Simulation summary

We ran DFT-r2SCAN on CuRbC2 (space group P4/mmm, tetragonal) and found that its ΔH_f is 0.24 eV atom⁻¹.
When Ca7Mg2Sb2Te6 (space group P-3m1) is calculated with r2SCAN+rVV10, the G-modulus is 27 GPa and the Young's modulus of elasticity is 66 GPa.
When ScAlN2 (space group P3m1) is calculated with DFT-HSE06, the ΔH_f is -1.57 eV atom⁻¹.
When Th4CaN4 (space group P2/m, monoclinic) is calculated with DFT-r2SCAN, the cell volume per atom is 19.2 Å³ per atom.